Computed values

- an adlayer of OH on Mo/N-terminated β-Mo2N(001), 1.08 nm² cell: RPBE//rev-vdW-DF2 (remark: not checked against measurements) mean formation energy per adsorbate at 12.0 per nm², against H₂O(g) and H₂(g) -0.51 eV, mean formation energy per adsorbate at 13.0 per nm², against H₂O(g) and H₂(g) -0.34 eV, mean formation energy per adsorbate at 14.8 per nm², against H₂O(g) and H₂(g) -0.10 eV, mean formation energy per adsorbate at 16.7 per nm², against H₂O(g) and H₂(g) 0.15 eV
- diamond cubic Si (space group Fd-3m), interstitial Ar, neutral, 1e20 defects/cm³: r²SCAN + T-matrix and Boltzmann transport (remark: this method missed its lab check) 300 K lattice thermal conductivity with phonon MFPs boundary-limited to 20 nm 12.3 W/mK, 300 K lattice thermal conductivity with phonon MFPs boundary-limited to 100 nm 22.9 W/mK, 300 K lattice thermal conductivity with phonon MFPs boundary-limited to 1000 nm 39.7 W/mK
- initially bare ZrO₂(-111) (monoclinic phase), 6.8 O/nm² exchanged, 2 Cl in for every O out, reaction O(surface) + 2 HCl(g) → 2 Cl(surface) + H2O(g), 1.33 nm² slab cell: RPBE//r²SCAN+rVV10 (remark: not checked against measurements; a rebuilt layer, which a real surface needn't reach) cumulative average reaction energy up to this coverage, starting from zero -0.31 eV, mean reaction energy between 5.3 nm⁻² and this coverage 0.28 eV
- Ge, substitutional Ag, spin-polarized, total moment 1 μB at charge state -2 and 0 μB at charge state -3: HISS (remark: this method missed its lab check) triple acceptor level (-2/-3) above E_v 0.91 eV, triple acceptor level (-2/-3) below E_c 0.15 eV
- pair of neutral H and Re atoms in vacuum, lowest unrestricted SCF solution located: scalar-relativistic r²SCAN ⟨S²⟩ at 0.7 Å 6.03, ⟨S²⟩ at 0.8 Å 6.03, ⟨S²⟩ at 0.9 Å 6.03, ⟨S²⟩ at 1 Å 6.03, ⟨S²⟩ at 1.1 Å 6.03, ⟨S²⟩ at 1.2 Å 6.03
- decomposition of CCHCHCCHC* into CCHCHC* + CHC* on the Si-terminated (021) facet of TiSi₂ in the C49 structure (cell axes a < c < b): r²SCAN+rVV10//rev-vdW-DF2 (remark: not checked against measurements) reaction energy at infinite separation of the adsorbed species 0.36 eV
- near-interface N dangling bond back-bonded to three Ga for Si₃N₄ on polar Al₀.₂₅Ga₀.₇₅N faces, 0.9 Å into the Al0.25Ga0.75N from interface 2, the N face, (000-1), of Al0.25Ga0.75N against Si3N4, total charge 0, reaction: N-H + H′2 → N-H′ + HH′: r²SCAN + harmonic transition-state theory (remark: one path at one site in one model; an end point may not be fully relaxed; more than one step, with one saddle converged; only H's modes are counted; no tunnelling; not checked against measurements) ratio of forward rate constants for H and D, k_f(H)/k_f(D), at 125 °C 2.2, ratio of forward rate constants for H and D, k_f(H)/k_f(D), at 400 °C 2.1
- gaseous Zr(OMe)4(CO), name: carbonyltetramethoxozirconium: ωB97X-D3(BJ) largest ∠O–Zr–O 113 degrees
- amorphous In-Ga-Zn oxide (In:Ga:Zn = 1:1:2), O atom (bonded to 1 In, 1 Ga and 2 Zn at 1.86 to 2.26 Å), defect-free, quenched sample 2: r²SCAN (remark: such values missed their lab check; a learned potential made the glass) ¹⁷O quadrupolar coupling constant C_Q -3.47 MHz, EFG asymmetry parameter η 0.63
- vacancy-compensated Sr-doped ZrO₂ (monoclinic, P21/c) with 6.25% Sr on cation sites and 3.12% vacancies on O sites, coherent with the (001) plane of the polar phase at -2% biaxial strain, in its own most stable orientation, one SQS supercell (Zr₃₀Sr₂O₆₂): GGA-PBEsol (remark: not checked against measurements) smallest pseudocubic lattice constant 4.955 Å, b_pc (a_pc ≤ b_pc ≤ c_pc) 5.173 Å, length of the longest pseudocubic cell edge 5.409 Å
- HfF₄ (100), reaction Hf* + 4 F* + 2 CH3SH(g) → Hf vacancy + HfF2(SCH3)2(g) + 2 HF(g) at a top Hf atom (originally bonded to 6 F), 1.52 nm² slab cell: ωB97M-V//r²SCAN+rVV10 (remark: r2SCAN+rVV10 missed its lab check on which materials etch) ΔE_overall per atom removed 5.56 eV
- Cl-covered Si(001)-2×1, reaction SiCl2(g) + Cl* → SiCl3* (insertion in a surface bond) at a surface Ge atom next to Ge, 2.36 nm² cell: transition-state theory on ωB97M-V//r²SCAN+rVV10 with a CCSD(T) cluster correction (remark: not checked against measurements) log10 of the rate in s⁻¹ per unoccupied site for gas-phase reactant at 1 Torr crossing the barrier at 400 °C -0.1, log10 of the rate in s⁻¹ per unoccupied site for gas-phase reactant at 1 Torr crossing the barrier at 600 °C 0.3, log10 of the rate in s⁻¹ per unoccupied site for gas-phase reactant at 1 Torr crossing the barrier at 800 °C 0.6, log10 of the rate in s⁻¹ per unoccupied site for gas-phase reactant at 1 Torr crossing the barrier at 1000 °C 0.8, log10 k (s⁻¹) for barrier crossing from the adsorbed state, 400 °C 8.8, log10 k (s⁻¹) for barrier crossing from the adsorbed state, 600 °C 9.5
- amorphous Si₃N₄ with 4.3×10¹⁴ cm⁻² NH₂ and 4.3×10¹⁴ cm⁻² NH, reaction [C2H3O2]* + HfI4 → I* + [C2H3O2]HfI3 at a full inhibitor layer of acetic acid (bound by AcOH + NH2* → C2H3O2* + NH3; 4.3 per nm²), 10 Pa gas pressure, 1.16 nm² cell: transition-state theory on r²SCAN+rVV10 (remark: not checked against measurements; its edge-sharing tetrahedra may be unusually reactive; one patch of a glass that a learned potential made; the slab has a lower form; with estimated vibrations) log₁₀ of the Arrhenius prefactor for the surface reaction starting from the adsorbed state, in s⁻¹, at 250 °C 13.1, log k (base 10, k in s⁻¹) for the surface reaction from the adsorbed state at 250 °C -15.2
- clean Cu(111), surface Cu atom (bonded to 9 Cu, and to C of the adsorbate; 0.1 Å above the adsorbate-free surface's top heavy atom; one of 3 alike) beside reacted Fe(CO)5 (split into C4FeO4 (on Cu) and CO (on Cu)), adsorption density 1.14 nm⁻²: PBEsol ΔSCF on r²SCAN+rVV10 geometries (remark: its lab check passed, but had no case like this; other products may be lower) Cu 2p3/2 BE (vs. E_F, one-point calibration to experiment) 933.01 eV, E_B(Cu 2p3/2) − E_B(substrate Cu 2p3/2) 0.20 eV
- rutile SnO2 (space group P42/mnm), C on Sn's site: DD-RSH-CAM (remark: the host's gap may be too wide) donor level (+1/0) above E_v 2.44 eV, donor level (+1/0) below E_c 1.70 eV
- HfSiO4 (space group I41/amd), vacancy of O next to a vacancy of O, charge +1, spin 1/2, about C2v symmetry, nucleus: Hf with 6 O at 2.09 to 2.21 Å, 2.93 Å from the atom with the most spin: DD-PBE0 on HSE06 geometries (remark: hardly checked against measurements for such a metal; the orbital term is left out, and may be large; the isotropic part lacks core polarization) isotropic hyperfine coupling constant of ¹⁷⁷Hf -31.8 MHz, axial part (A∥ − A_iso)/2 of the ¹⁷⁷Hf hyperfine tensor 3.12 MHz